First-principles data

Q: What does transition-state theory on r²SCAN+rVV10 give for the reaction MoO2Cl2 → MoO2Cl* + Cl* at a full inhibitor layer of butanal (bound by butanal → C4H7O* + H*; 3.8 per nm²), less one molecule per cell, on bare C54-TiSi2(001) slab (1.57 nm² supercell, gas pressure 10 Pa) (remark: not checked against measurements; an unconfirmed saddle; other bonds change too; the inhibitors move aside, over an unknown barrier; the slab has a lower form; with estimated vibrations)?
A: The log10(k_−1/s⁻¹) for the reverse step at 400 °C is 2.0.

Task: estimate the r²SCAN+rVV10 result for H2 adsorbed on Si(111), with one H on each top Si atom (coverage 0.87 per nm², intact).
Answer: nearest nonbonded approach of adsorbate H to surface H 2.96 Å and largest H-H bond length change, adsorbed minus free molecule 0.001 Å

Task: estimate the HSE06 result for a selenium atom occupying an oxygen lattice site in α-quartz silicon(IV) oxide.
Answer: distance between Se and its nearest neighbor O in the +2 charge state 1.90 Å, magnitude of the Se displacement from its lattice site for defect charge +2 1.10 Å, distance between Se and its nearest neighbor Si in the +1 charge state 2.28 Å, magnitude of the Se displacement from its lattice site for defect charge +1 0.76 Å, distance between Se and its nearest neighbor Si in the 0 charge state 2.18 Å and magnitude of the Se displacement from its lattice site for defect charge 0 0.74 Å

Q: What does r²SCAN+rVV10//rev-vdW-DF2 give for the reaction Mo(PhEt)* + O* → Mo(cyclo[C(CHCH3)CHCHCHCHCH])* + OH* on Mo(111) (PhEt: ethylbenzene) (remark: the same calculation in rev-vdW-DF2 missed its lab check)?
A: The activation energy E_a (reference: reactants adsorbed separately) is 1.03 eV.

Task: estimate the scalar-relativistic ωB97M-V result for an isolated system of one neutral aluminum atom and one neutral silicon atom (lowest-energy state found, with respect to the isolated atoms) (remark: not checked against measurements).
Answer: pair potential V(r) at r = 0.4 Å 884.1 eV, pair potential V(r) at r = 0.45 Å 683.1 eV, pair potential V(r) at r = 0.5 Å 529.3 eV, pair potential V(r) at r = 0.6 Å 299.3 eV, pair potential V(r) at r = 0.7 Å 176.7 eV and pair potential V(r) at r = 0.8 Å 110.2 eV

Task: estimate the LAK on r²SCAN geometries result for crystalline InGaZnO4 (R3m) at a substitutional Sn doping level of 3.1×10²¹/cm³ (Ga-site fraction 25%) (non-SOC calculation, crystal with distinct Ga and Zn layers, ordered array of charge-neutral dopants, undoped lattice constants from r2SCAN) (remark: not checked against measurements).
Answer: dopant scattering strength for electrons 2.69 eV from the band edge at scattering vector 1.12 Å⁻¹, as rms matrix element times cell volume 94 eV Å³

Task: estimate the r2SCAN result for Ag at the Cu(111)/3C-SiC(111) coincidence interface with Si-terminated SiC (substitution at the most compressed Cu site, coverage one solute per 0.72 nm², 13 and 9 surface cells matched, relative rotation 13.9°, SiC strained -1.4% and -1.4%) (remark: not checked against measurements; an idealized interface, with no sites tried inside the SiC).
Answer: segregation energy ΔE_seg from a bulk Cu substitutional site (negative if bound) 0.00 eV

Q: What does RPBE on rescaled r²SCAN geometries give for a free-standing (0001) slab, 0.88 nm thick, of niobium disilicide (space group P6222) (4 atomic layers thick, [11-20] transport direction, T = 300 K) (remark: not checked against measurements)?
A: The G_ball/W (ΔE_F = -0.2 eV) is 6.36 G₀/nm, the G_ball/W (ΔE_F = -0.1 eV) is 6.92 G₀/nm, the G_ball/W (ΔE_F = +0.1 eV) is 6.96 G₀/nm and the G_ball/W (ΔE_F = +0.2 eV) is 5.64 G₀/nm.

Q: What does r²SCAN-D4/SMD//B3LYP-D4 give for the aqueous-phase reaction of H2O with GeH(OH)2-GeH3 (Ge cluster model) that breaks the Ge-Ge bond (extra explicit H2O: 3, medium: pure water, path: associative, not the lowest found) (remark: this method missed its lab check; ωB97M-V's barriers for Ge and SiGe are far above those from measured etch rates)?
A: The activation free energy at 25 °C (largest rise from the reactants or any earlier minimum) is 134.0 kJ/mol.

Task: estimate the a collision-limit estimate on PBE0-D3(BJ) result for the gas-phase reaction HfCl(OMe)3 → Hf(OMe)3 + Cl (remark: not checked against measurements).
Answer: upper bound on log10(k∞/s⁻¹) at 200 °C -37.6, upper bound on log10(k∞/s⁻¹) at 300 °C -27.7 and upper bound on log10(k∞/s⁻¹) at 400 °C -20.8

Q: What does r²SCAN on HSE06 geometries give for an oxygen atom occupying a nitrogen lattice site in hexagonal boron nitride (at the measured lattice, charge 0, spin 1/2, about Cs symmetry, nucleus: B with 2 N at 1.47 Å and 1 O at 1.61 Å, with the most spin) (remark: in a test radical the isotropic part was over 25% off the all-electron value)?
A: The isotropic ¹¹B hyperfine coupling constant is 376 MHz and the axial part b of the boron-11 hyperfine tensor (where A∥ = a + 2b) is 36.6 MHz.

Task: estimate the a collision-limit estimate on ωB97M(2)//PBE0-D3(BJ) result for the gas-phase reaction NbCl4(NEt2) → NbCl4 + NEt2 (remark: not checked against measurements).
Answer: upper bound on log10(k∞/s⁻¹) at 200 °C -8.5, upper bound on log10(k∞/s⁻¹) at 300 °C -3.6 and upper bound on log10(k∞/s⁻¹) at 400 °C -0.1